First-principles data

[r2SCAN meta-GGA] VMn2Co3Ge2Si in No. 38, (011)-oriented surface: surface energy σ = 1.9 J/m²
[r2SCAN meta-GGA] pyrite-type PbO2 in Pa-3: formation energy from the elements = -0.9 eV per atom [measured: PbO2 (plattnerite, P42/mnm): formation enthalpy = -277.4 kJ/mol, or -0.9584 eV/atom (298.15 K)]
[r2SCAN meta-GGA] Zr3Ta3C in No. 227: elastic shear modulus = 42 GPa, Young modulus = 116 GPa
[r2SCAN meta-GGA] half-Heusler ScPtSb: volumetric mass density = 9.38 g/cc, signed distance to the hull of all other phases (positive above) = -265 meV per atom, atomisation energy per atom = 5.39 eV per atom
[r²SCAN+DMFT at 600 K with a fixed double counting, paramagnetic, with an assumed rate for phonons] Sc3Fe in No. 63, double counting: fixed, bands: r2scan, kelvin: 600 (remark: with mostly assumed scattering): electrical resistivity at 600 K from dynamical mean-field theory = 113 μΩ-cm, S (DMFT, 600 K) = 1 μV K⁻¹
[r²SCAN+rVV10] CuPdSe2Cl in No. 62: elastic shear modulus = 29 GPa, Young modulus = 78 GPa
[r²SCAN+rVV10] CuZn2GaS4 in I-4: magnetization M = 0.0 μB per atom
[r²SCAN+rVV10] WTe3O9 in P1: computed electronic band gap = 2.7 eV
[r²SCAN+D4] PtP2 in R-3m, (01-12) surface: workfunction = 5.3 eV
[r²SCAN+D4] Pt2Al2GeO5(OH) in No. 156: magnetization M = 0.0 μB per atom
[HSE06 hybrid DFT] MgPo in No. 166: computed electronic band gap = 1.0 eV
[r2SCAN meta-GGA] Bi6Mo2TeO18 in P1: average volume per atom = 14 Å³/atom
[r²SCAN+rVV10] AlSbAs2 in No. 62: average volume per atom = 25 Å³/atom
[r2SCAN meta-GGA] MgZnO2 in No. 26, temperature: 300: lattice thermal conductivity along [001] at room temperature obtained by solving the BTE with r2SCAN force constants = 32.51 W/(m·K)
[r2SCAN meta-GGA] Ir8Pt8BeSi7 in No. 216: hardening of the highest Raman-active phonon for 1% linear compression = 29.2 cm-1
[r2SCAN meta-GGA] K8LiTe in P3m1: formation energy from the elements = -0.3 eV per atom
[r2SCAN meta-GGA] KNaSi2 in I41/acd: formation energy from the elements = -0.1 eV per atom
[DFT (PBEsol)] ScNb5Sn2 in P-4m2: average volume per atom = 19 Å³/atom
[HSE06 hybrid DFT] orthorhombic PrScO3 (remark: 4f levels left out): computed Eg (direct) = 6.09 eV [measured: band gap = 4.74 eV]
[r²SCAN+rVV10] GaAlSb2 in No. 115: average volume per atom = 29 Å³/atom
[Boltzmann equation in PET-MAD, on a structure that the potential relaxed and DFT didn't] K3NaMg2Si2O8 in No. 29, temperature: 300: wave-like tunneling fraction of κL at room temperature from the Boltzmann transport equation with a machine learning potential = 75.00 %, four-phonon scattering fraction for heat-carrying phonons at room temperature (BTE, MLIP) = 19.0 %, phonon mean free path at which the normalized cumulative κL reaches 0.5 (BTE with an MLFF, T = 300 K) = 1.0 nm, phonon thermal conductivity along a at room temperature from the BTE with MLIP force constants = 0.93 W/(m·K), κ_lat along the b axis at room temperature from the phonon Boltzmann equation with a machine-learned potential = 0.92 W/(m·K), lattice thermal conductivity along [001] at room temperature obtained by solving the BTE with MLIP force constants = 1.14 W/(m·K)
[r2SCAN meta-GGA] Ta5Ir3O in P63/mcm, (10-11) surface: workfunction = 4.4 eV
[r2SCAN meta-GGA] Ta2Se in C2/m: bulk modulus K = 143 GPa
[r2SCAN meta-GGA] D019 Co3Pt in No. 194, (20-21)-oriented surface: surface energy σ = 2.3 J/m²
[r²SCAN's bands fitted to HSE06's (with spin-orbit coupling)] AlSiP3 in No. 62, temperature: 600, bands: hse06, carriers: electrons, doping: 19: band-gap energy of the bands employed, from HSE06 with spin-orbit coupling (SOC) = 0.87 eV
[r2SCAN meta-GGA] YTe2Se in No. 63: room-temperature resistivity = 20 μΩ-cm
[Boltzmann transport with scattering in proportion to the density of states (r²SCAN's bands fitted to HSE06's, with spin-orbit coupling)] SrSnBi2 in No. 122, temperature: 300, bands: hse06: undoped Seebeck coefficient at room temperature (scattering rate proportional to the DOS) = 37 μV K⁻¹
[a photodiode's simulation (drift-diffusion, with HSE06's gap and AMSET on r²SCAN's bands)] ZnSn2O5 in No. 63: bandwidth (BW) as a photodiode = 0.89 GHz, η × f_3dB = 0.39 GHz, saturation photocurrent per unit area = 237.1 A/cm², QE (λ = 355 nm) = 44 %
[Boltzmann equation in PET-MAD, on a structure that the potential relaxed and DFT didn't] Be6SiS8 in No. 111, temperature: 300: average κL at room temperature (MLIP, BTE) = 54.55 W/(m·K), κL along the highest-κL direction (BTE, MLIP, 300 K) = 56.70 W/(m·K), lattice contribution to the thermal conductivity at room temperature, minimized over direction (Boltzmann equation, ML interatomic potential) = 53.47 W/(m·K), ratio of largest to smallest principal lattice thermal conductivity at room temperature from the phonon Boltzmann equation with a machine-learnt potential = 1.06, Tr(κL)/3 of the isotope-pure crystal at room temperature from the phonon Boltzmann equation with an ML interatomic potential = 57.02 W/(m·K), phonon ⟨Γ/ω⟩ at room temperature (MLIP, BTE) = 0.36 %
[rev-vdW-DF2] Li2B in No. 63: formation energy from the elements = -0.1 eV per atom
[HSE06 hybrid DFT] calciotantite (CaTa4O11): largest principal value of the lattice thermal conductivity tensor at room temperature (HSE06, phonon BTE) = 3.20 W/(m·K)
[AMSET without the carriers' screening of phonons (r²SCAN's bands fitted to HSE06's, with spin-orbit coupling)] HgZnTe2 in No. 122: polar optical phonon (POP) fraction of intrinsic hole scattering at 600 K = 94 %, AMSET p-type PF_best/PF_worst at 600 K and the optimal doping for the best axis = 1.0, peak thermoelectric power factor (PF) for holes along the most favorable axis calculated with AMSET at 600 K = 12.2 μW/(cm K²), σ (p = 10¹⁹ cm⁻³, 600 K, AMSET) = 42 S/cm, hole mobility at p = 10¹⁹ cm⁻³ and 600 K (AMSET) = 26 cm²/(V s)